First-principles data

With r2SCAN, we obtain for ScMoO₄Br (C2/m) an energy above the convex hull of 3 meV/atom, an E_coh of 5.72 eV/atom and a theoretical density of 3.42 g/cm³.